Calculated properties

| crystal | symmetry | case | method | remark | result |
|---|---|---|---|---|---|
| cubic VRuIrGa | F-43m, cubic | P = 4.5 GPa | MACE-MPA-0 (machine-learned potential) | - | lowest optical phonon at the zone centre (negative if imaginary) 173.6 cm⁻¹ |
| tetragonal BeAg2TiSe4 | I-4, tetragonal | P = 3 GPa | SevenNet-0 (machine-learned potential) | without LO-TO splitting | highest zone-center phonon frequency 476 cm⁻¹ |
| orthorhombic SrCdC2N4 | Cmcm, orthorhombic | - | r2SCAN | - | hole mass (harmonic mean over directions) 1.767 m_e; highest zone-centre vibration of the computed cell 2225 cm⁻¹ |
| monoclinic BePb3Sn2Te6 | C2/m, monoclinic | - | PET-OMAD-S (machine-learned potential) | - | shear modulus (Hill average) 17.36 GPa; Young's modulus (Hill average) 44.64 GPa; Poisson's ratio (Hill average) 0.285; longitudinal speed of sound in a polycrystal 2.774 km/s; transverse speed of sound in a polycrystal 1.520 km/s; elastic Debye temperature 162.2 K |